AlN, B-Be pair (B_Al–Be_Al), charge 0, C1 symmetry by r2SCAN -> mean B–N distance (defect B to 3 N neighbours) 1.639 Å, mean Be–N distance (defect Be to 3 N neighbours) 1.706 Å, total spin magnetic moment 1 μB